We ran CCSD(T)//ωB97X-D3(BJ) on the gas-phase dissociative electron attachment e⁻ + Te(OH)(OtBu) → Te(OtBu)⁻ + OH (remark: not checked against measurements) and found that its thermochemical threshold energy at 0 K is 1.05 eV.
When the gas-phase dissociative electron attachment e⁻ + MnCp(CO)(PH3) → MnCp(PH3)⁻ (as loosely held pieces) + CO is calculated with ωB97M-V//ωB97X-D3(BJ) (remark: not checked against measurements; a ground state's spin is unsure), the thermochemical threshold energy at 0 K is 0.30 eV.
When an O atom (bonded to 1 In, 1 Ga and 2 Zn; 2.51 Å from the defect) at an O vacancy (charge 0; the missing O was bonded to 2 Ga and 2 Zn; nearest metals Ga at 1.5 Å, Ga at 1.6 Å, Zn at 2.5 Å, Zn at 2.8 Å and Zn at 3.3 Å) in non-crystalline In–Ga–Zn oxide with [In]:[Ga]:[Zn] = 1:1:4 is calculated with r2SCAN meta-GGA (remark: such values missed their lab check; a learned potential made the glass; includes a lasting rearrangement of the glass; the sign means little, as η is near 1), the quadrupole coupling C_Q of ¹⁷O is 1.89 MHz and the field-gradient asymmetry η is 0.90.
We ran optB88-vdW//rev-vdW-DF2 on the elementary step CH₃CCHC* → CH₂CCHC* + H* on the Al/Cu-terminated θ-CuAl₂(101) surface (remark: the same calculation in rev-vdW-DF2 missed its lab check) and found that its activation barrier from the adsorbed reactant is 1.53 eV.
When an interstitial vanadium atom in zinc-blende SiGe (an ordered alloy, charge +2, spin 3/2, about Td symmetry, nucleus: V with 4 Si at 2.51 Å and 6 Ge at 2.81 to 2.82 Å, part of the defect and with the most spin) is calculated with DD-PBE0 on HSE06 geometries (remark: transition-metal guests' couplings missed their lab check; the orbital term is left out, and may be large), the isotropic ⁵¹V hyperfine coupling a is -57.0 MHz and the axial ⁵¹V hyperfine coupling b (A∥ = a + 2b) is 0.00 MHz.
When a bilayer of GaSe-type Ga2SSe (S-Ga-Ga-Se from the bottom) on GaS midway between AbbA BccB and AbbA CaaC stacking (sites lettered from the bottom, anions in capitals, strained to a common lattice) is calculated with rev-vdW-DF2 (remark: not checked against measurements), the electrostatic potential step (vacuum above minus below) is 249.6 mV.
When a Sr–Sr defect pair (Sr_Hf–Sr_Hf) in hafnium oxide (HfO₂) (Pca2₁) (charge -1, spin 1/2, about C1 symmetry, nucleus: Hf with 7 O at 2.02 to 2.29 Å, 3.99 Å from the atom with the most spin) is calculated with PBEsol on HSE06 geometries (remark: the electron may be partly the host's own), the net spin on the atom (in its Voronoi cell) is 0.012 electrons.
We ran binary-encounter-Bethe (BEB) theory on Hartree-Fock orbitals with an ωB97M-V threshold on gaseous Sc(NH2)(NEtMe)2 (name: amidobis(ethylmethylamido)scandium) (remark: not checked against measurements) and found that its peak total electron-impact ionization cross section is 27.1 Å² and its electron energy at the peak of the ionization cross section is 76 eV.